First-principles data

## Ti3TaZn2 (Pmmm)
r²SCAN results
bulk resistivity times mean free path along the axis where the product is largest: 37.2 ×10⁻¹⁶ Ω m²